Within DFT-r2SCAN, Zr at the Σ5 (210)[001] symmetric tilt grain boundary in bcc Mo (one solute atom per 0.89 nm²) (remark: not checked against measurements) is found to have a ΔE_seg,FS from substitutional bulk Mo, solute in as-cleaved position, negative if bound of -1.09 eV.